Simulation summary

Crystal  Space group  Case  Functional  Remark  Result
Ni$_3$Al$_2$  P4/mmm  palladium replacing nickel (next to 4 Al and 10 Ni), sublattice concentration 1/24  r²SCAN  -  density of states within about 0.4 eV of the Fermi energy 0.593 states/eV per atom; spin polarisation near the Fermi level -18.97 %; largest single-site spin moment (m$_{max}$) 0.490 μ_B
lanthanum tritelluride  -  selenium replacing tellurium (4-fold site) in a sheet, sublattice concentration 1/24  GGA-PBEsol  doubtful: the cells may differ in a second way, such as a distortion that only some of them made, so their differences needn't come from the stated change  density of states within about 0.4 eV of the Fermi energy 0.578 states/eV per atom
Si$_5$C$_3$SnGe  Cm  -  GFN1-xTB (tight binding)  -  density of states within about 0.4 eV of the Fermi energy 0.175 states/eV per atom; Hill shear modulus 52.14 GPa; VRH Young's modulus 135.4 GPa; max. Γ phonon freq. (computed cell) 878.5 cm^-1; VRH Poisson's ratio 0.298; longitudinal sound velocity v$_l$ (polycrystalline) 6.795 km s⁻¹
Ti$_4$HgPbC$_2$  P-6m2  neutral titanium monovacancy (site 1 of 2), supercell of 32 atoms  GGA-PBEsol  -  density of states within about 0.4 eV of the Fermi energy 0.529 states/eV per atom
BaSc$_4$Si$_3$  P4/mmm  manganese replacing scandium, x_Mn = 25%  GGA-PBE  -  density of states within about 0.4 eV of the Fermi energy 0.770 states/eV per atom; spin polarisation near the Fermi level -13.41 %; net spin magnetization integrated over the cell 3.155 μ_B; largest single-site spin moment (m$_{max}$) 3.626 μ_B
1T-titanium diselenide  -  phosphorus replacing selenium, x_P = 12.5%  TPSS  -  density of states within about 0.4 eV of the Fermi energy 0.298 states/eV per atom
CaCu5-type YNi$_5$  -  -  r²SCAN  -  density of states within about 0.4 eV of the Fermi energy 0.856 states/eV per atom; spin polarisation near the Fermi level -48.95 %; largest single-site spin moment (m$_{max}$) 0.445 μ_B
HgSiN$_2$  R3m  neutral mercury monovacancy, supercell of 28 atoms  GGA-PBEsol  doubtful  density of states within about 0.4 eV of the Fermi energy 0.266 states/eV per atom
TaN  P-62m  neutral N vacancy, 36-atom cell  rev-vdW-DF2  -  density of states within about 0.4 eV of the Fermi energy 0.186 states/eV per atom
ordered Hf$_{0.25}$Ti$_{0.75}$Si$_2$  C222  neutral titanium monovacancy (site 2 of 2), supercell of 36 atoms  r²SCAN  -  density of states within about 0.4 eV of the Fermi energy 0.371 states/eV per atom
HfGa2-type TiAl$_2$  -  -  DFT-LDA  -  density of states within about 0.4 eV of the Fermi energy 0.439 states/eV per atom
Pd8SnPb3Ge4  Cm  -  GGA-PBE  -  density of states within about 0.4 eV of the Fermi energy 0.357 states/eV per atom; energy relative to the composition-weighted average of Pd$_2$SnGe and Pd$_2$PbGe in their Pmn21 forms 3.097 meV per atom
Mo$_5$B$_2$Si  Fmmm  germanium replacing silicon, sublattice concentration 1/4  GGA-PBEsol  -  density of states within about 0.4 eV of the Fermi energy 0.621 states/eV per atom
NbMoSn$_2$S$_5$Se$_3$  Cm  -  r²SCAN+rVV10  doubtful: the average over energy may be far from the value at the Fermi level itself, and can even change the other way  density of states within about 0.4 eV of the Fermi energy 0.387 states/eV per atom
LiCrRu$_2$  Fm-3m  iridium replacing ruthenium, sublattice concentration 1/16  DFT-LDA  -  density of states within about 0.4 eV of the Fermi energy 0.780 states/eV per atom
FePdSnPb$_3$  C2  -  GGA-PBEsol  -  density of states within about 0.4 eV of the Fermi energy 0.725 states/eV per atom; spin polarisation near the Fermi level -37.18 %; largest single-site spin moment (m$_{max}$) 2.451 μ_B; energy relative to the composition-weighted average of FePdPb$_4$ and FePdSn$_4$ in their I422 forms 15.72 meV per atom
LiNiP2O7  C2  neutral Li-on-P antisite, 33-atom cell  r²SCAN  -  density of states within about 0.4 eV of the Fermi energy 0.100 states/eV per atom; spin polarisation near the Fermi level -19.98 %; net spin magnetization integrated over the cell 5.001 μ_B; largest single-site spin moment (m$_{max}$) 0.975 μ_B
ZrMoN$_2$  P-6m2  neutral interstitial oxygen, supercell of 32 atoms  GGA-PBEsol  -  density of states within about 0.4 eV of the Fermi energy 0.439 states/eV per atom
AlB2-type zirconium diboride  -  hafnium replacing zirconium, sublattice concentration 1/8  MS2  -  density of states within about 0.4 eV of the Fermi energy 0.095 states/eV per atom
CuAu$_7$  Fm-3m  neutral interstitial nitrogen, supercell of 32 atoms  optB88-vdW  -  density of states within about 0.4 eV of the Fermi energy 0.348 states/eV per atom
ZrCr$_2$N$_3$  Fmmm  neutral nitrogen monovacancy (next to 5 Cr and 1 Zr), supercell of 24 atoms  GGA-PBEsol  -  density of states within about 0.4 eV of the Fermi energy 0.419 states/eV per atom; spin polarisation near the Fermi level -6.24 %; net spin magnetization integrated over the cell 0.705 μ_B; largest single-site spin moment (m$_{max}$) 2.196 μ_B
CsBa2  P63/mmc  -  MS2  -  density of states within about 0.4 eV of the Fermi energy 1.507 states/eV per atom
B1 yttrium monoselenide  -  -  rSCAN  -  density of states within about 0.4 eV of the Fermi energy 0.475 states/eV per atom
NbMo$_2$SnS$_8$  P-6m2  -  GGA-PBE  -  density of states within about 0.4 eV of the Fermi energy 0.243 states/eV per atom